| formula | case | theory | remark | energy of the heaped or upright form less the flat-lying form [eV] |
|---|---|---|---|---|
| 3-atom Al cluster on α-cristobalite SiO₂(101) with 4.9 F per 100 Å² | adsorption only, no surface reaction | rev-vdW-DF2 | the same calculation in r2SCAN+rVV10 missed its lab check; rests on an intact structure that is metastable against reacting with the surface | 0.12 |
| Zn_6 cluster on the clean α-Al₂O₃(0001) surface | adsorption only, no surface reaction | HSE06+D3(BJ)//r²SCAN+rVV10 | the same calculation in r2SCAN+rVV10 missed its lab check; the flat form isn't level | 0.74 |
| a 6-atom Cu cluster on TiN(111), with a full layer of O in the places of the next N, and H on one O in three | unreacted with the surface | DFT-PBEsol | the same calculation in r2SCAN+rVV10 missed its lab check; rests on an intact structure that is metastable against reacting with the surface; an idealized termination; the flat form isn't level | -0.60 |
| Pt5/MoS₂ monolayer, freestanding, with 1 in 16 top S atoms vacant | adsorption only, no surface reaction | DFT-PBEsol | the same calculation in r2SCAN+rVV10 missed its lab check; the flat form isn't level | -1.25 |
| 4-atom copper cluster on the (110) surface of silicon, each top Si atom capped by one H | adsorption only, no surface reaction | HSE06+D3(BJ)//r²SCAN+rVV10 | the same calculation in r2SCAN+rVV10 missed its lab check; rests on an intact structure that is metastable against reacting with the surface | -0.42 |